Calculated properties

crystal, system, functional, remark, result
interstitial H near the interface of amorphous SiO2 on amorphous InGaZnO4 (model 2), "4.0 Å into the amorphous SiO2 from interface 2, bonded to 1 O at charge +1, bonded to 1 Si at charge -1", TASK, one site in one model; one charge is only metastable; its depth differs with its charge; the same calculation in HSE06 missed its lab check, transition level above valence band of amorphous InGaZnO4 (+1/0) 4.82 eV; transition level above valence band of amorphous InGaZnO4 (+1/-1) 3.40 eV
near-interface oxygen vacancy in a-Al2O3/a-InGaZnO4, "a-InGaZnO4 side, 0.7 Å from interface 2, local coordination 1 Al + 1 Ga + 1 In", TASK, one site in one model; the glass itself may hold the carrier; not converged with the cell's size; a lower structure may be missing; the same calculation in HSE06 missed its lab check, transition level above valence band of amorphous InGaZnO4 (+2/0) 2.21 eV
an O vacancy with added S near the interface of amorphous HfO2 on amorphous InGaZnO4, 0.8 Å into the amorphous InGaZnO4 from interface 1, HISS, one site in one model; the glass itself may hold the carrier; includes a wider rearrangement of the stack; the same calculation in HSE06 missed its lab check, transition level above valence band of amorphous InGaZnO4 (+2/0) 3.23 eV